crystal & case & functional & remark & binding energy (positive if bound) relative to a free F atom (Fermi level at the VBM of amorphous InGaZnO4) [eV] & binding energy (positive if bound) relative to a free F atom (Fermi level at mid-gap of amorphous InGaZnO4) [eV] \\
\hline
C on O's site with added F near the interface of amorphous SiO2 on amorphous InGaZnO4 & 5.4 Å into the amorphous InGaZnO4 from interface 1 & HISS & one site in one model; includes a wider rearrangement of the stack; a lower state of another sort isn't counted; an unsure charge correction; not checked against measurements & 3.22 & 4.99 \\